Calculated properties

1. fluorinated α-Al₂O₃(0001) with 15.3 F/nm², ligand transfer F* + GeCl4 → Cl* + GeFCl3, which hands Cl to a top Al atom (originally bonded to 3 O and 3 F), 1.37 nm² surface cell: ωB97M-V//r²SCAN+rVV10 (remark: not checked against measurements; a surface atom is also pulled from its site) reaction energy to the adsorbed products, referenced to the separated reactants, excluding desorption 2.10 eV
2. rutile-type TiO₂ incorporating 3 Ga on the Ti sublattice and 1 Ga in the interstices per 12 formula units, space group P1, fully optimized lattice, most stable atomic arrangement found: r²SCAN+rVV10 (remark: not checked against measurements; the rutile cell can't hold a distortion that may lower it) oxygen character of the valence-band-edge states 0.98, Ti contribution to the conduction band minimum 0.94, O contribution to the conduction band minimum 0.05
3. hydrogenated amorphous SiCN with 21 atomic percent hydrogen (simulated as Si₄₆N₃₂C₂₆H₂₈), one CO molecule, most favorable site in one cell, center to nearest glass atom 2.35 Å before insertion, shortest contact after insertion 2.28 Å for C–H: r²SCAN+rVV10 (remark: not checked against measurements; the glass is a bond-switching model; for the intact gas, which may also react with the glass) E(host + dissolved gas) − E(host) − E(free gas) -0.20 eV, zero-point energy (ZPE) contribution to the energy of solution 0.04 eV
4. 4H-silicon carbide [P6₃mc], Ga on the C site (GaC), 4H, C(h) site, charge state +1, 2 unpaired electrons, free-carrier scattering neglected, defect concentration 1×10²⁰ cm⁻³: HSE06 (partly with r²SCAN force constants) + T-matrix and Boltzmann transport (remark: the same calculation in r2SCAN missed its lab check on dopants that give free carriers; the defect's scattering is probably a little low; leaves out scattering by the defect's spin or reorientation; from a small supercell, whose images affect the defect strongly) mean defect scattering rate of 2 THz phonons 1.4 ns⁻¹, mean defect scattering rate of 3 THz phonons 14 ns⁻¹, mean defect scattering rate of 4 THz phonons 420 ns⁻¹, mean defect scattering rate of 6 THz phonons 200 ns⁻¹, mean defect scattering rate of 8 THz phonons 200 ns⁻¹, mean defect scattering rate of 12 THz phonons 140 ns⁻¹